DFT results

1. L21 Rh2MnGe: PET-OMat-S (machine-learned potential) ΔH_f -0.43 eV atom⁻¹
2. Ga2Eu (space group P6/mmm, no. 191): PBEsol (remark: doubtful) N(E) within ~0.2 eV of E_F 1.278 states/eV per atom, spin polarisation in the vicinity of the Fermi level 56.99 %